DFT results

crystal & system & functional & remark & CN_eff (cation layer 2 from the surface, two-face average) & CN_eff (cation layer 3 from the surface, two-face average) \\
\hline
T-phase (P42/nmc) Hf₀.₅Zr₀.₅O₂ (112) film with 8 layers of metal ions and vacuum on both sides & indexed with a = 3.6 Å, b = 3.6 Å, c = 5.2 Å, alternating Hf/Zr layers, coverage of 3 HF per 37 Å² surface cell on each side & r2SCAN+rVV10 & not checked against measurements; it may have no barrier to the lower form; only metastable & 6.7 & 7.2 \\